First-principles data

| Crystal | Space group | System | Functional | Remark | Result |
|---|---|---|---|---|---|
| zinc diarsenide | P4<sub>3</sub>2<sub>1</sub>2 | germanium atom occupying an arsenic lattice site, 8b (0.17 0.69 0.45), allowed μ<sub>i</sub> giving the lowest defect E<sub>form</sub> | r²SCAN with HSE06 band edges | further charges may be stable | ΔH<sub>f</sub> (E<sub>F</sub> = E<sub>VBM</sub> + E<sub>g</sub>/2) 0.76 eV |
| Ag<sub>2</sub>GeTe<sub>2</sub>S | Cmc2<sub>1</sub> | nitrogen atom occupying a tellurium lattice site | HSE | - | E(-/0) - E<sub>VBM</sub> 0.05 eV; E<sub>CBM</sub> - E(-/0) 0.63 eV |